Computed values

Q: What does r2SCAN+rVV10 give for the band of the bend of CH bonded to C and Si (the 3rd highest in wavenumber of 3 such; one mode per cell) at the reacting site after the step C2H2(g) → C2H2* (at the two atoms of one dimer (bare Si and bare Si)) on Si(001)-(2×1):H surface (termination intact outside the sites involved) (computational cell 2.4 nm² in area) (remark: the product may have lower forms)?
A: The wave number (harmonic) is 704 1/cm and the harmonic wavenumber with deuterium substituted for hydrogen is 554 1/cm.

Task: estimate the rev-vdW-DF2 result for the band of the Mo-Cl stretch of Cl bonded to Mo (mixed with the skeletal bend at Si bonded to four O; skeletal bend at Mo bonded to four Cl and two O; 2 modes per cell) at the reacting site before the step O-H* + O-MoCl4* → (O)2MoCl3* + HCl (earlier: MoCl5 binds at O-H and loses Cl as HCl) on amorphous SiO2 with 4.1 OH/nm² (computational cell 1.5 nm² in area) (remark: such values missed their lab check in r2SCAN+rVV10; one small patch, and a learned potential made the glass; less sure, as it couples to atoms that were held).
Answer: intensity-weighted centroid of the harmonic frequencies 414 1/cm

Task: estimate the rev-vdW-DF2 result for the band of the rock of NH2 bonded to Si (the lower in wavenumber of 2 such; 2 modes per cell) at the reacting site after the step N-H* + MoF6 → N-MoF5* + HF on (0001) surface of β-Si3N4 bearing 6.0 NH2 and 6.0 NH per square nanometer (computational cell 1.5 nm² in area) (remark: such values missed their lab check in r2SCAN+rVV10; the product may have lower forms; less sure, as it couples to atoms that were held).
Answer: intensity-weighted centroid of the harmonic frequencies 794 1/cm

Task: estimate the HSE06 at r2SCAN's lattice result for a Li–H defect pair (Li_{Ga}–H_{i}) in wurtzite GaN (charge -1, C3v symmetry, local vibrational mode: the 3rd highest of 6, mostly of atoms other than the defect's H and Li, in a phonon gap) (remark: its lab check passed, but had no case like this).
Answer: wave number within the harmonic approximation 507 1/cm

Task: estimate the RPBE at r2SCAN's lattice result for a Ba–Si defect pair (Ba_{Hf}–Si_{Hf}) in monoclinic HfO2 (charge -2, C1 symmetry, local vibrational mode: the 2nd highest of 2, mainly a stretch of O-Si) (remark: its lab check passed, but had no case like this).
Answer: wave number within the harmonic approximation 865 1/cm

Q: What does r2SCAN+rVV10 give for a gain peak (mostly the O-H stretch of hydrogen-bonded OH bonded to two Al; the lower in wavenumber of 2 such) in the infrared difference spectrum (after less before, reacting groups only, field normal to the surface, 20 cm-1 line width) of the step O-H* + Hf(MeCp)2Me(OMe) → O-Hf(MeCp)2(OMe)* + CH4 on OH-terminated α-Al2O3(0001) with 15.3 bridging OH nm⁻² (computational cell 1.4 nm² in area) (remark: such values missed their lab check in r2SCAN+rVV10; the product may have lower forms)?
A: The wave number (harmonic) is 3490 1/cm.

Task: estimate the PBEsol at r2SCAN's lattice result for a N–H defect pair (N_{O}–H_{i}) in InGaZnO4 in #10 (Ga and Zn ordered in rows, charge 0, Cs symmetry, local vibrational mode: the highest of 3, mainly a stretch of N-H).
Answer: wave number within the harmonic approximation 3356 1/cm

Task: estimate the ωB97X-D3(BJ) result for gaseous InH2F⁻ (doublet, anion of: fluorodihydridoindium).
Answer: ω_1 (harmonic, 6 modes in ascending order) 429 1/cm, ω_2 (harmonic, 6 modes in ascending order) 443 1/cm, ω_3 (harmonic, 6 modes in ascending order) 516 1/cm, ω_4 (harmonic, 6 modes in ascending order) 598 1/cm, ω_5 (harmonic, 6 modes in ascending order) 1547 1/cm and ω_6 (harmonic, 6 modes in ascending order) 1548 1/cm